[r2SCAN+rVV10] Ge(100)-(2×1), with one OH and one H on each dimer, and every OH on the same side of the row, after replacing 3.1 OH per nm² by Cl, 1.28 nm² cell (remark: from a provisional projection): bond-averaged Cl-Ge ICOHP for added Cl atoms with Ge coordination number 1 = -6.21 eV, mean ICOBI per Cl–Ge bond, added Cl with 1 Ge neighbours = 0.87